Calculated properties

Formula & System & Functional & Remark & Result \\
\hline
polar orthorhombic (Pca21) Hf0.5Zr0.5O2 with Er on 18.8% of the cation sites and compensating vacancies on 4.69% of the O sites & stress-free, one quasi-random Hf13Zr13Er6O61 cell, single domain, axis 1 the long one and 3 along the polarization as counted from fluorite & DFT-LDA & not checked against measurements; the polar phase is strongly distorted; a more distorted form of the stress-free polar phase is lower & piezoelectric charge constant d31 13.9 pm/V; piezoelectric charge constant d32 -4.8 pm/V; piezoelectric charge constant d15 2.8 pm/V; piezoelectric charge constant d24 15.3 pm/V \\
w-AlN:Sc with Sc at 50% of cation sites, located in every other (0001) cation plane & Al24Sc24N48 supercell, zero stress, monodomain & r²SCAN+rVV10 & - & piezoelectric charge constant d31 -8.2 pm/V; piezoelectric charge constant d15 -4.2 pm/V \\